Within r²SCAN molecular dynamics, the F knock-on in AlF3 (α-AlF3 structure, bonded to 2 Al, 176-atom cell at 0 K, kicked about 3° off the line of one of its bonds, towards that neighbour, 3° from pointing at a bonded neighbour, 124° from the c axis, on a line that passes 0.1 Å from the Al atom 1.8 Å ahead) (remark: not checked against measurements; the pseudopotentials are a few % off in the closest collision; from the kinematics of one head-on collision with a free atom) is found to have an E_min of Xe ions to transfer Ed (any surviving defect) of 122 eV and a minimum incident electron energy to transfer the threshold displacement energy (any surviving defect) of 348 keV.